1. HfSi(110)/cubic BN(110) junction, lattice match 2: r2SCAN+rVV10 (remark: this method failed a lab check: work of separation) work of separation (WoS) 1.40 J/m²
2. t-HfO2(001)/SrTiO3(100) junction: r2SCAN+rVV10 work of separation (WoS) 1.50 J/m², shortest nearest-neighbour distance across the interface 1.94 Å, interface dipole (ID) 0.951 eV